Simulation summary

| crystal | space group | system | theory | result |
|---|---|---|---|---|
| Ga2HfS6Zn | C2/c | - | r2SCAN+rVV10 | formation energy from the elements -1.04 eV per atom |
| Cu2GeSb2S6 | I-42m | (101) surface | r2SCAN+rVV10 | surface energy γ 0.36 J/m^2 |
| GaMn2Ni5 | I4/mmm | - | DFT-r2SCAN | bulk modulus K 173 GPa |
| In3Te4Br | Cc | - | r2SCAN+rVV10 | formation energy from the elements -0.51 eV per atom |
| BaBrNaPo | P4/nmm | (102) surface | DFT-r2SCAN | surface energy γ 0.24 J/m^2 |
| C2Co2LuY | P4_2/mcm | - | PBEsol+DMFT at 600 K with a fixed double counting | magnetic-ion contribution to the states at the poorer edge of the DMFT gap (0 if there is no gap or a wide band sets it) 0.00 % |
| O5W2Zn | Pbca | - | DFT-r2SCAN | net spin moment 0.00 μ_B/atom |
| BaLaLiS2Te | Pnma | - | DFT-r2SCAN | average volume per atom 27.5 Å³/atom |
| FePd2Al3 | P4/mmm | - | DFT-r2SCAN | crystal density 7.18 g/cc; formation energy with respect to competing phases 32 meV atom⁻¹; energy of cohesion 4.61 eV per atom; total DOS at the Fermi energy 0.31 per eV per atom |
| AgFeO4Se | Pbca | - | r2SCAN+U+rVV10 | crystal density 5.72 g/cc; formation energy with respect to competing phases 30 meV atom⁻¹ |
| Al2RhSe5 | Pm | - | r2SCAN+rVV10 | average volume per atom 24.0 Å³/atom |
| GeIr2Pd | Cmcm | - | DFT-r2SCAN | crystal density 14.86 g/cc; formation energy with respect to competing phases 195 meV atom⁻¹; energy of cohesion 5.64 eV per atom; total DOS at the Fermi energy 0.75 per eV per atom |
| LiNiO4Rh | Imma | - | r2SCAN+U | formation energy from the elements -1.30 eV per atom |
| Li2Al3AsS4 | I-4m2 | (118) surface | DFT-r2SCAN | surface energy γ 0.76 J/m^2 |
| Ca2O6TaW | P2_1/c | - | DFT-r2SCAN | net spin moment 0.00 μ_B/atom |
| AlMoS5Zr | Pca2_1 | - | r2SCAN+rVV10 | net spin moment 0.00 μ_B/atom |